DFT results

## Y2Sc2InN5 (P1), P1 order with 63% unlike pairs
DFT-PBEsol results
hole mass (harmonic mean over directions): 0.867 m_e
energy relative to the C2/m order: 5.053 meV/atom

## KLiTe (P4/nmm), -1.5% biaxial strain in the (001) plane
rev-vdW-DF2 results
remark: doubtful
hole mass (harmonic mean over directions): 0.519 m_e